We ran r2SCAN+rVV10 with HSE06 band edges on a substitutional Sb impurity at the Ge site in tetragonal As4 Cd1 Ge2 Mg1 (space group I-4, #82) (crystallographic site 2d, (x, y, z) = (0, 0.5, 0.75)) and found that its E(+/0) - E_VBM is 1.10 eV and its E_CBM - E(+/0) is 0.01 eV.
When a (0001)-oriented surface of hexagonal scandium oxysulphide (space group P6₃/mmc, #194) (outermost layer O, subsurface Sc, from the bulk band edges) is calculated with HSE06, the VBM depth below vacuum is 5.90 eV.
When the (201) surface of Hf3N4 (space group C2/m) (ending in N over Hf, from the bulk band edges) is calculated with HSE06, the electron affinity χ is 4.19 eV.
Measurements on SiC (3C, F-43m) find a defect level above the valence band of 200 meV, or 0.2 eV (for Al, acceptor, approximate value, Hall effect). We ran HSE06 on a substitutional Al impurity at the Si site in zinc-blende carborundum and found that its E(0/-) - E_VBM is 0.18 eV and its E_CBM - E(0/-) is 2.05 eV.